| Compound | Space group | System | Method | Result |
|---|---|---|---|---|
| ordered Sn0.75Ge0.25Te | R3m, #160 | - | GGA-PBEsol | maximum zone-centre phonon frequency ω_max of the modelled cell 112.2 cm-1; mixing energy relative to GeTe and SnTe in the R3m structure 16.50 meV atom⁻¹ |
| MgCdSTe | P3m1, #156 | +1% uniaxial strain along [0001], other dimensions held | r²SCAN | lowest zone-center optical phonon frequency (negative if imaginary) 42.72 cm-1 |
| Al5As2Sb3 | I-4m2 | -1% biaxial strain in the (001) plane | r²SCAN | εzz (z normal to the (001) plane) 0.945 % |
| AlGeSi6 | R3, #146 | - | HSEsol+SOC | density of electronic states g(E) within roughly 0.2 eV on either side of the Fermi level 0.178 states/eV per atom |
| AlB2P2Sb | P3m1 | - | revTPSS | direction-averaged hole mass mh (harmonic mean) 0.283 m₀ |
| FrTl2NbS4 | I-42m, #121 | +1.6% uniaxial strain along [110] | r²SCAN | E_strain 0.103 meV atom⁻¹; tension-positive uniaxial stress 0.058 GPa |
| Ti2CN4 | P-3m1, #164 | - | r²SCAN | direction-averaged hole mass mh (harmonic mean) 1.437 m₀ |
| Ti3Ru | Immm | - | r²SCAN | λep 0.748; electron mean free path at 300 K 3.122 nm |